Within PBE, WMoO₆ [#103] is found to have a lattice parameter along the a axis of 5.266 Å and a lattice parameter c of 8.160 Å.
Within r2SCAN, bcc Fe [#229] is found to have a magnetic moment per atom of 2.6 μB/atom. Experiment gives it a saturation moment per atom of 2.2 μB (bcc).